Crystal, Symmetry, Method, Result, observed
PbTaSbO6, #149, r2SCAN, density 7.62 g/cc; decomposition energy (negative if stable) 51 meV/atom; cohesive energy per atom 5.48 eV atom⁻¹, -
sodium silver telluride NaAgTe, #186, r²SCAN+rVV10, density 5.86 g/cc; decomposition energy (negative if stable) 15 meV/atom; cohesive energy per atom 2.89 eV atom⁻¹, -
CeIrSb, P63mc, r2SCAN, density 10.98 g/cc; decomposition energy (negative if stable) 69 meV/atom; DOS(EF) 0.16 per eV per atom, -
Ti-Ir-Zn-Sn compound Ti2Ir2ZnSn2, #115, r2SCAN, density 10.65 g/cc; decomposition energy (negative if stable) 39 meV/atom; cohesive energy per atom 5.10 eV atom⁻¹, -
InPS4, #82, optB86b-vdW, density 3.14 g/cc; decomposition energy (negative if stable) 1 meV/atom, density = 3.16 g/cm³ (tetragonal)
ReTcB4, P-6m2, r2SCAN, density 10.04 g/cc; decomposition energy (negative if stable) -2 meV/atom; cohesive energy per atom 6.90 eV atom⁻¹; DOS(EF) 0.20 per eV per atom, -
Cs2MgI2Cl2, #139, r²SCAN+rVV10, density 4.04 g/cc; decomposition energy (negative if stable) 20 meV/atom; cohesive energy per atom 3.24 eV atom⁻¹, -
magnesium indium telluride MgIn2Te, #123, r²SCAN+rVV10, density 5.91 g/cc; decomposition energy (negative if stable) 100 meV/atom; cohesive energy per atom 2.82 eV atom⁻¹; DOS(EF) 0.23 per eV per atom, -
potassium hafnium oxide K4HfO4, #15, r2SCAN, density 3.76 g/cc; decomposition energy (negative if stable) 24 meV/atom; cohesive energy per atom 4.60 eV atom⁻¹, -
MoO3·H2O, #40, r²SCAN+rVV10, density 3.56 g/cc; cohesive energy per atom 4.79 eV atom⁻¹, H2MoO4 (phase not stated): density = 3.112 g/cm³
thenardite (Na2SO4), Fddd, r²SCAN+rVV10, density 2.75 g/cc; decomposition energy (negative if stable) -146 meV/atom; cohesive energy per atom 4.40 eV atom⁻¹, "density = 2.68 g/cm³ (anhydrous), cohesive energy = 687.7 kcal/mol (standard atomization enthalpy)"
rubidium thallium oxide RbTlO2, #166, r2SCAN, density 7.93 g/cc; decomposition energy (negative if stable) -64 meV/atom; cohesive energy per atom 3.23 eV atom⁻¹, -